DFT results

Task: estimate the HSE06 result for tetragonal Sc2RuNi (space group P4/mmm).
Answer: density of states within about 0.4 eV of the Fermi energy 0.304 states/eV per atom

Q: What does PBEsol give for a Si substitutional on Sb (6-fold site) in trigonal YSb4Te7 (space group P-3m1) (1-in-12 replacement) (remark: doubtful)?
A: The density of states within about 0.4 eV of the Fermi energy is 0.357 states/eV per atom.

Task: estimate the r²SCAN result for a neutral Pd vacancy defect (site 2 of 3) in tetragonal Sr2Pd4CuGe3 (space group P-4m2) (calculated in a cell of 30 atoms).
Answer: density of states within about 0.4 eV of the Fermi energy 0.499 states/eV per atom

Task: estimate the BEEF-vdW result for a Cu substitutional on Pd (4-fold site) in orthorhombic Sr2Pd3ZnSi4 (space group C222) (1-in-9 replacement).
Answer: density of states within about 0.4 eV of the Fermi energy 0.403 states/eV per atom

Q: What does v2-sregTM give for hexagonal Mo2AsP (space group P-6m2)?
A: The density of states within about 0.4 eV of the Fermi energy is 0.445 states/eV per atom.

Task: estimate the rMS-RPBEl result for a Gd substitutional on Mo in AlB2-type molybdenum diboride (1-in-8 replacement).
Answer: density of states within about 0.4 eV of the Fermi energy 0.439 states/eV per atom, spin polarisation in the vicinity of the Fermi level -0.80 %, net magnetic moment of the simulation cell (spin only) 6.373 Bohr magnetons and highest spin moment of any atom 6.718 Bohr magnetons

Task: estimate the PBEsol result for tetragonal ZrMnPt2 (space group I4/mmm).
Answer: density of states within about 0.4 eV of the Fermi energy 0.680 states/eV per atom, spin polarisation in the vicinity of the Fermi level -45.16 % and highest spin moment of any atom 3.381 Bohr magnetons

Task: estimate the SG4 result for monoclinic Ni4AgPdSn8 (space group C2/m).
Answer: density of states within about 0.4 eV of the Fermi energy 0.371 states/eV per atom

Q: What does HISS give for a Mo substitutional on Ti in D019 Ti3In (space group P63/mmc) (1-in-18 replacement)?
A: The density of states within about 0.4 eV of the Fermi energy is 0.662 states/eV per atom.

Q: What does revTPSS give for a Sb substitutional on S (site 4 of 5) in trigonal Sn4S5Te3 (space group P3m1) (1-in-15 replacement)?
A: The density of states within about 0.4 eV of the Fermi energy is 0.361 states/eV per atom.

Q: What does HSE03 give for tetragonal ScRh2PtB (space group P4/mmm)?
A: The density of states within about 0.4 eV of the Fermi energy is 0.081 states/eV per atom.

Task: estimate the r²SCAN result for a Cu substitutional on Ni (next to 12 Al) in monoclinic Ni3Al8 (space group C2/m) (1-in-9 replacement).
Answer: density of states within about 0.4 eV of the Fermi energy 0.441 states/eV per atom

Task: estimate the r²SCAN result for a neutral Sb-on-Sn antisite in ZnGaSnSb3 (space group Imm2) (30-atom cell).
Answer: density of states within about 0.4 eV of the Fermi energy 0.117 states/eV per atom

Task: estimate the r²SCAN result for orthorhombic La2ZrScBiSb (space group Imm2).
Answer: density of states within about 0.4 eV of the Fermi energy 1.272 states/eV per atom, isotropic shear modulus μ (Hill approximation) 29.19 GPa, modulus of elasticity (Hill average) 76.32 GPa, formation energy referenced to the I4mm phases of La2Sc2BiSb and La2Zr2BiSb 27.83 meV per atom, Poisson's ratio from the Hill-averaged bulk and shear moduli 0.307 and longitudinal wave velocity of the polycrystalline aggregate 3.862 km s⁻¹

Q: What does PBEsol give for a Lu substitutional on W in orthorhombic WAlO4 (space group Cmmm) (dopant: Lu, 12.5%)?
A: The density of states within about 0.4 eV of the Fermi energy is 0.070 states/eV per atom.

Task: estimate the PBEsol result for a neutral interstitial He atom in tetragonal Ti3NbPt12 (space group P4/mmm) (calculated in a cell of 32 atoms).
Answer: density of states within about 0.4 eV of the Fermi energy 0.879 states/eV per atom

Task: estimate the vdW-DF-C09 result for tetragonal Ba4Mg5La (space group P4/mmm).
Answer: density of states within about 0.4 eV of the Fermi energy 0.916 states/eV per atom

Q: What does HSE06 give for orthorhombic SrLa3Ti4O12 (space group Pmm2)?
A: The density of states within about 0.4 eV of the Fermi energy is 0.299 states/eV per atom.

Q: What does GAM give for a neutral Ge vacancy defect (next to 5 Ge and 5 Mo) in monoclinic Mo2SiGe3 (space group Cm) (calculated in a cell of 36 atoms)?
A: The density of states within about 0.4 eV of the Fermi energy is 0.378 states/eV per atom.

Q: What does PBEsol give for tetragonal TaMnPt6 (space group P4/mmm)?
A: The density of states within about 0.4 eV of the Fermi energy is 0.500 states/eV per atom, the spin polarisation in the vicinity of the Fermi level is 22.79 % and the highest spin moment of any atom is 3.921 Bohr magnetons.

Task: estimate the optPBE-vdW result for a neutral Ta vacancy defect in tetragonal TaSn2 (space group I4/mcm) (calculated in a cell of 24 atoms).
Answer: density of states within about 0.4 eV of the Fermi energy 0.641 states/eV per atom

Q: What does HSE06 give for a Si substitutional on Ge (site 4 of 4) in monoclinic Y3Fe2Ge7 (space group P2/m) (1-in-14 replacement)?
A: The density of states within about 0.4 eV of the Fermi energy is 0.422 states/eV per atom.

Task: estimate the HSE12s result for neutral antisite Rh on the Ge sublattice (9-fold site) in hexagonal ZrRh6Ge4 (space group P-6m2) (calculated in a cell of 33 atoms).
Answer: density of states within about 0.4 eV of the Fermi energy 0.419 states/eV per atom

Task: estimate the TM result for tetragonal MnAu7In2Sb2 (space group I4/mmm) (remark: not the ground state).
Answer: density of states within about 0.4 eV of the Fermi energy 0.434 states/eV per atom, spin polarisation in the vicinity of the Fermi level -8.53 % and highest spin moment of any atom 4.166 Bohr magnetons

Q: What does SOGGA give for a neutral Ga vacancy defect (site 2 of 3) in tetragonal La2Ir3AgGa4 (space group P-4m2) (calculated in a cell of 30 atoms)?
A: The density of states within about 0.4 eV of the Fermi energy is 0.649 states/eV per atom.

Task: estimate the PBEsol result for a neutral Ti vacancy defect in tetragonal TiMo2Pt (space group P42/mmc) (calculated in a cell of 32 atoms).
Answer: density of states within about 0.4 eV of the Fermi energy 1.089 states/eV per atom

Measurements on PtMn (P4/mmm) find an ordered moment of 4.3 μB (for Mn, atomically ordered).
Task: estimate the r²SCAN result for tetragonal PtMn (space group P4/mmm).
Answer: density of states within about 0.4 eV of the Fermi energy 0.383 states/eV per atom and highest spin moment of any atom 3.792 Bohr magnetons

Q: What does PBEsol give for a neutral Ni vacancy defect (site 1 of 3) in tetragonal La2Ni4AgP3 (space group P-4m2) (calculated in a cell of 30 atoms)?
A: The density of states within about 0.4 eV of the Fermi energy is 0.542 states/eV per atom.

Q: What does r²SCAN give for a Mo substitutional on Cr in C11b Cr2Al (dopant: Mo, 25%)?
A: The density of states within about 0.4 eV of the Fermi energy is 0.706 states/eV per atom.

Task: estimate the r²SCAN result for tetragonal Sc4BiTe3 (space group I4/mmm).
Answer: density of states within about 0.4 eV of the Fermi energy 0.706 states/eV per atom

Task: estimate the HSE03 result for a neutral Sn vacancy defect in tetragonal AgSn2 (space group I4/mmm) (calculated in a cell of 27 atoms).
Answer: density of states within about 0.4 eV of the Fermi energy 0.371 states/eV per atom

Q: What does r²SCAN give for a S substitutional on N (next to 2 Fe) in monoclinic Ca2FeN2 (space group C2/m) (1-in-12 replacement) (remark: not the ground state; doubtful: the cells may be in different spin or electronic states, so their differences needn't come from the stated change)?
A: The density of states within about 0.4 eV of the Fermi energy is 0.178 states/eV per atom, the spin polarisation in the vicinity of the Fermi level is -9.13 %, the net magnetic moment of the simulation cell (spin only) is 16.98 Bohr magnetons and the highest spin moment of any atom is 2.582 Bohr magnetons.